compound  case  theory  remark  surface-normal component of the infrared intensity per cell [km/mol]
clean germanium (100) surface with p(2×2) dimer buckling  band of the symmetric C-H stretch of CH3 bonded to C (4 modes per cell) at the reacting site after the step Hf(NEtMe)4 → Hf(NEtMe)3* + NEtMe*, simulation cell of 1.3 nm²  r²SCAN+rVV10  not checked against measurements; the product may have lower forms  7.6
bare (0001)-oriented Ru  band of the Ru-C stretch of CH bonded to two C and Ru (mixed with the skeletal bend at CH bonded to two C and Ru; the higher in wavenumber of 2 such; one mode per cell) at the reacting site after the step RuCp2 → Ru(C5H5)* + C5H5*, simulation cell of 1.0 nm²  r²SCAN+rVV10  not checked against measurements; the product may have lower forms  0.0
otherwise clean Si(001)-(2×1) surface  band of the symmetric Ge-Si stretch of SiH2 bonded to two Ge (one mode per cell) at the reacting site before the step SiH2* → SiH* + H* (bridging neighbouring atoms of two dimers in one row (Ge and Ge)), simulation cell of 2.4 nm²  rev-vdW-DF2  not checked against measurements; less sure, as it couples to atoms that were held  0.2
hydroxylated hexagonal La2O3(0001), with 10.0 OH per nm²  band of the bend of OH bonded to three La (mixed with the antisymmetric La-O stretch of OH bonded to three La; the 5th highest in wavenumber of 6 such; 6 modes per cell), 1.2 nm² cell  r²SCAN+rVV10  not checked against measurements; one of several forms of this termination  20
Q³ α-cristobalite SiO$_{2}$(101) surface (4.9 SiOH nm⁻²)  band of the antisymmetric C-H stretch of CH2 bonded to two C (one mode per cell) at the reacting site after the step Ru(chd)(CO)3 → Ru(chd)(CO)2* + CO (chd = 1,3-cyclohexadiene), simulation cell of 1.6 nm²  DFT-PBEsol  not checked against measurements; the product may have lower forms  1.4
aminated monoclinic HfO$_{2}$(001) with 3.8 bridging NH$_{2}$ and 3.8 bridging OH per square nanometre  band of the bend of OH bonded to two Hf (the highest in wavenumber of 3 such; one mode per cell) at the reacting site after the step N-H* + MoO2Cl2 → N-MoO2Cl* + HCl, simulation cell of 1.1 nm²  DFT-PBEsol  not checked against measurements; the product may have lower forms  0.3
hydroxylated (0001) surface of α-Al$_{2}$O$_{3}$ at a bridging OH coverage of 15.3 nm⁻²  band of the antisymmetric C-H stretch of CH3 bonded to Si (6 modes per cell) at the reacting site before the step O-SiMe3* + ZnEt2 → O-ZnEt* + SiMe3Et (earlier: SiMe3(NMe2) binds at O-H and loses NMe2 as HNMe2), simulation cell of 1.4 nm²  DFT-PBEsol  not checked against measurements  20
amorphous InGaZnO4 with 6.9 OH per nm²  band of the bend of OH bonded to Ga and In (the higher in wavenumber of 2 such; one mode per cell) at the reacting site after the step O-ZrCl3* + H2O → O-ZrCl2(OH)* + HCl (earlier: ZrCl4 binds at O-H and loses Cl as HCl), 1.2 nm² cell  DFT-PBEsol  not checked against measurements; one small patch, and a learned potential made the glass; other bonds also changed, which the equation doesn't show; the product may have lower forms  3.7
bare (110)-oriented Mo  band of the C-H stretch of CH3 bonded to three Mo (one mode per cell) at the reacting site before the step Me* → CH2* + H* (earlier: Me is adsorbed alone), simulation cell of 1.1 nm²  DFT-PBEsol  not checked against measurements  0.1
bare (111)-oriented Cu  band of the bend of CH bonded to two C (mixed with the bend of CH bonded to two C and Ru; bend of CH bonded to two C and Cu; one mode per cell) at the reacting site after the step RuCp2 → Ru(C5H5)* + C5H5*, simulation cell of 0.9 nm²  rev-vdW-DF2  not checked against measurements; the product may have lower forms  0.2
H-passivated Si$_{0.5}$Ge$_{0.5}$(100)-2×1 surface with one H atom per dimer atom  band of the symmetric C-H stretch of CH2 bonded to C and N (one mode per cell) at the reacting site after the step Si-H* + Hf(NEtMe)4 → Si-Hf(NEtMe)3* + HNEtMe, simulation cell of 1.2 nm²  r²SCAN+rVV10  not checked against measurements; one random arrangement of the alloy; the product may have lower forms  11
uncovered rutile SnO$_{2}$(110) slab  band of the antisymmetric Sn-O stretch of O bonded to Mo and three Sn (the higher in wavenumber of 2 such; one mode per cell) at the reacting site after the step MoO2Cl2 → MoO2Cl* + Cl*, simulation cell of 1.3 nm²  r²SCAN+rVV10  not checked against measurements; the product may have lower forms; less sure, as it couples to atoms that were held  0.9
bare Rh(111)  band of the antisymmetric B-F stretch of F bonded to B (one mode per cell) at the reacting site before the step F* + BF2* → BF3 (earlier: BF3 dissociates at its bond to F), 1.0 nm² cell  rev-vdW-DF2  not checked against measurements  2.7
bare (111)-oriented Al  band of the C-C stretch of CH bonded to two C (mixed with the bend of CH bonded to Al and two C; bend of CH bonded to two C and Ru; the 4th highest in wavenumber of 4 such; one mode per cell) at the reacting site after the step RuCp2 → Ru(C5H5)* + C5H5*, simulation cell of 1.1 nm²  DFT-PBEsol  not checked against measurements; the product may have lower forms  0.0
AlN(10-10), with one OH on each top Al and one H on each top N  band of the O-H stretch of weakly hydrogen-bonded OH bonded to Al (one mode per cell) at the reacting site after the step O-H* + SiMe3(NMe2) → O-SiMe3* + HNMe2, 0.9 nm² cell  r²SCAN+rVV10  not checked against measurements; the product may have lower forms  62
bare (111)-oriented Ir  band of the up-and-down vibration of H bonded to three Ir (one mode per cell) at the reacting site before the step F* + H* → HF (earlier: HF dissociates at a bond to H), simulation cell of 1.0 nm²  r²SCAN+rVV10  not checked against measurements  0.1
Si$_{3}$N$_{4}$(0001) (β phase, clean surface)  band of the rock of CH3 bonded to C (mixed with the rock of CH2 bonded to C and N; the 3rd highest in wavenumber of 3 such; one mode per cell) at the reacting site after the step Hf(NEtMe)4 → Hf(NEtMe)3* + NEtMe*, simulation cell of 1.5 nm²  DFT-PBEsol  not checked against measurements; the product may have lower forms  0.1
fluorinated monoclinic ZrO2(-111), with 18.0 F per nm²  band of the Zr-F stretch of F bonded to two Zr (mixed with the antisymmetric Zr-F stretch of F bonded to three Zr; the lower in wavenumber of 2 such; 3 modes per cell), simulation cell of 1.3 nm²  r²SCAN+rVV10  not checked against measurements; less sure, as it couples to atoms that were held  3.0
bare GaN(10$\bar{1}$0) surface  band of the antisymmetric Ga-N stretch of N bonded to three Ga and Mo (the highest in wavenumber of 3 such; one mode per cell) at the reacting site after the step MoO2Cl2 → MoO2Cl* + Cl*, simulation cell of 1.0 nm²  rev-vdW-DF2  not checked against measurements; the product may have lower forms  0.1